{"formula": "CoSCl8", "sg": "I212121", "xc": "r2SCAN", "density [g/cc]": 2.42, "decomposition energy (negative if stable) [meV atom⁻¹]": 50, "cohesion energy [eV atom⁻¹]": 2.25}
{"formula": "Na₅Li₄Ca₃O₄", "sg": "P3̄m1", "xc": "r2SCAN", "density [g/cc]": 1.76, "decomposition energy (negative if stable) [meV atom⁻¹]": 87, "cohesion energy [eV atom⁻¹]": 3.32, "density of states at the Fermi level [per eV per atom]": 0.22}
{"formula": "Rb₂ThF₆", "sg": "P6̄2m", "xc": "r2SCAN", "density [g/cc]": 5.50, "decomposition energy (negative if stable) [meV atom⁻¹]": -25, "cohesion energy [eV atom⁻¹]": 5.29}
{"formula": "Cs2LiNbS4", "sg": "P-1", "xc": "r2SCAN+rVV10", "density [g/cc]": 3.37, "decomposition energy (negative if stable) [meV atom⁻¹]": -10, "cohesion energy [eV atom⁻¹]": 4.26}
{"formula": "ScCoSn", "sg": "P6₃/mmc", "xc": "r2SCAN", "density [g/cc]": 6.93, "decomposition energy (negative if stable) [meV atom⁻¹]": 65, "cohesion energy [eV atom⁻¹]": 4.42, "density of states at the Fermi level [per eV per atom]": 0.48}
{"formula": "ScTiN2", "sg": "I41/amd", "xc": "HSE06", "density [g/cc]": 4.93}
{"formula": "Nb₂MoB", "sg": "Cmcm", "xc": "r2SCAN", "density [g/cc]": 8.62, "decomposition energy (negative if stable) [meV atom⁻¹]": 42, "density of states at the Fermi level [per eV per atom]": 0.49}
{"formula": "YRh3B2", "sg": "P6/mmm", "xc": "r2SCAN", "density [g/cc]": 8.87, "decomposition energy (negative if stable) [meV atom⁻¹]": 2, "cohesion energy [eV atom⁻¹]": 6.24, "density of states at the Fermi level [per eV per atom]": 0.36}